* Ti occupying an Al site at the coincidence-site-lattice Σ9 (221)[1-10] symmetric tilt boundary in CsCl-type NiAl, 1 solute atom per 0.74 nm²: DFT (PBEsol) (remark: not checked against measurements) segregation energy from a substitutional site in bulk NiAl (negative if bound) (most stable site) -0.46 eV